Simulation summary

first transition state in the aqueous cleavage of the Ge-N bond of GeF3-NHGe(OH)3 (a cluster model of the oxidised surface of a nitride of Ge) by acid hydrolysis with H3O⁺, 3 further explicit waters, etchant at 1 mol/L, associative path; at this point: Ge-O forms
functional: ωB97M-V/SMD//B3LYP-D4
Ge-N Wiberg bond order (bond to the leaving group): 0.92
intrinsic atomic orbital charge on the central Ge: 1.93 e
intrinsic atomic orbital charge on the leaving N: -1.08 e